At the DFT (PBEsol) level, the Sb-Si pair (Sb_{Ge}–Si_{Ge}) in diamond-cubic germanium (C3v-symmetric defect of charge +1, computed at the measured unit-cell dimensions) shows an average Si–Ge bond length (3 bonds of the defect Si, 64-site supercell, single k-point) of 2.401 Å.